compound & symmetry & case & functional & root-mean-square displacement of Fe along one axis at 298 K by a learned potential [Å] \\
\hline
Ba$_3$Fe$_2$TeO$_9$ & P$\bar{3}$m1 & element: Fe & PET-OMat, harmonic, on a structure that the potential relaxed and DFT didn't & 0.079 \\